Simulation summary

Within RPBE, the Σ3 (111)[1-10] symmetric tilt grain boundary in fcc Cu (tension ⊥ GB, T = 0 K, fixed lateral cell, 12-site bicrystal, min. width 2.5 Å, GB–GB distance 12 Å, E_cut 450 eV, ε vs. clean bicrystal length, tension > 0) (remark: not fully relaxed) is found to have a tensile stress at 19.5% strain of 12.9 GPa and a tensile stress at 21% strain of 11.2 GPa. interstitial C at the Σ9 (114)[1-10] symmetric tilt grain boundary in bcc Mo (one C atom per 0.21 nm² of boundary, pulled along its normal at 0 K with the lateral lattice held, 36-site bicrystal 4.5 Å across at its narrowest with boundaries 14 Å apart, strain counted from the clean bicrystal's length, tension positive) was studied in RPBE, where its tensile stress at 0% strain equals -4.2 GPa, its tensile stress at 3% strain equals 7.1 GPa, its tensile stress at 6% strain equals 16.1 GPa, its tensile stress at 9% strain equals 23.0 GPa, its tensile stress at 12% strain equals 28.1 GPa and its tensile stress at 15% strain equals 31.7 GPa. the Σ3 (111)[1-10] symmetric tilt grain boundary in bcc W (pulled along its normal at 0 K with the lateral lattice held, 30-site bicrystal 4.5 Å across at its narrowest with boundaries 14 Å apart, 450 eV cutoff, strain counted from the clean bicrystal's length, tension positive) was studied in DFT (r2SCAN), where its tensile stress at 0% strain equals -0.4 GPa, its tensile stress at 3% strain equals 10.9 GPa, its tensile stress at 6% strain equals 20.7 GPa, its tensile stress at 9% strain equals 28.8 GPa, its tensile stress at 12% strain equals 34.5 GPa and its tensile stress at 15% strain equals 38.9 GPa. Pb segregated to a substitutional site at the Σ5 (210)[001] STGB in fcc Al (GB coverage of one Pb atom per 0.18 nm², uniaxial strain along the GB normal at 0 K with no lateral strain, 32-site bicrystal supercell, shortest dimension 4.0 Å, 15 Å between GBs, zero strain at the solute-free bicrystal length, positive in tension) was studied in DFT (r2SCAN) (remark: not fully relaxed), where its tensile stress at 21% strain equals 2.8 GPa.